Calculated properties

IrCu3Al2 [Cmmm]
functional: DFT (PBEsol)
B0: 167 GPa